Crystal, Symmetry, System, Theory, Remark, Result
Pt4Ni4Ga, No. 139, "(100) face, 7.8 Å thick layer", PBEsol+DMFT, -, largest screened d-shell local moment in the paramagnetic phase 0.570 Bohr magnetons; largest instantaneous d-shell magnetic moment 1.045 Bohr magnetons; effective mass enhancement 2.002
Mg6Zn2S3O2SeTe2, No. 25, -, DFT-r2SCAN, -, volume per atom 21.5 A^3/atom
MoCoNi, No. 156, -, vdW-DF-cx, -, magnetic moment per atom 0.26 μB per atom
MgLa2Au3Ga4, No. 115, "neutral La vacancy, supercell size: 30 atoms, reference: pure elements", DFT-HSE06, doubtful: it includes the strain energy of another functional's geometry, defect formation energy 4.39 eV
ordered In0.4Al0.6As0.8Sb0.2, No. 119, "Sn-on-As substitution (site 2 of 2), 1-in-12 replacement", DFT-r2SCAN, -, energy of substitution 2.11 eV
Ca2PdH4, I4/mmm, "(100) surface, 7.0 Å film", HSEsol, -, IP 3.51 eV
VPd2Au, R3m, -, DFT-r2SCAN, -, cell parameter a 2.772 Å; cell parameter along the c axis 27.34 Å; density ρ 12.62 g/cc; average nearest-neighbor distance ⟨d_NN⟩ 2.664 Å; minimum nearest-neighbour distance 2.628 Å
Mg2Pd3Sn, No. 164, "(10-10) face, 11.7 Å thick layer", AM05, doubtful: it includes the strain energy of another functional's geometry, surface energy per unit area 1.35 J m-2
GeSi5, R3, "neutral H interstitial, 48-atom cell", DFT-r2SCAN, -, maximum host-atom displacement 0.450 Å
ordered CdSe0.2Te0.8, No. 119, -, DFT-r2SCAN, -, cell parameter a 4.587 Å; cell parameter along the c axis 32.23 Å; density ρ 5.637 g/cc; average nearest-neighbor distance ⟨d_NN⟩ 2.791 Å; minimum nearest-neighbour distance 2.699 Å
Hf4VS8Se2, No. 8, -, HISS, -, theoretical band gap 1.22 eV
ordered GaTe0.375Se0.5S0.125, No. 1, "Br-on-Te substitution (site 1 of 3), 1-in-6 replacement", HSE06+D3(BJ), doubtful: it includes the strain energy of another functional's geometry, energy of substitution 0.73 eV